revPBE0 run on aluminum telluride (Al2Te3) (I4_1md), uniaxially strained by +3.6% along [110], zero transverse strain finished: calculated band gap = 3.20 eV; vs experiment: unstrained Al2Te3 (phase not stated): band gap 2.4 eV